Compound; Case; Functional; Remark; ΔE_rxn for the ligand-uptake step [eV]
fluorinated (-111) surface of monoclinic ZrO2 with 18.0 F atoms per nm²; "reaction Zr(OCH3)* + F* + CH3OH(g) → Zr(OCH3)2* + HF(g) at a top Zr atom (originally bonded to 6 F; already out on the surface, 6.4 Å from its lattice site), with surface reconstruction, 1.33 nm² surface cell"; rev-vdW-DF2//r2SCAN+rVV10; "not checked against measurements; includes a rearrangement of the surface; the surface has many rebuilt forms, and lower ones may exist; the surface is metastable, as it has a lower form"; -0.03